Calculations on a free-standing Hf₀.₅Zr₀.₅O₂ slab (parent phase: antipolar orthorhombic Pbca, orientation: (100), cation layers: 6) (Miller indices referred to a 10.0 × 5.2 × 5.1 Å cell, alternating Hf and Zr planes, 2 NH₃ adsorbed per 27 Å² cell on each surface) with one-shot HSE06 on r²SCAN+rVV10 orbitals and geometries (remark: not checked against measurements) yield a surface energy per unit area (mean of both faces, relative to the crystal and free NH3 at 0 K) of 0.62 J/m2, an energy with respect to the bulk monoclinic (P21/c) phase and isolated NH₃ at 0 K of 224.9 meV per cation and an E_rel of the parent crystal (reference: bulk monoclinic P21/c) of 54.8 meV per cation.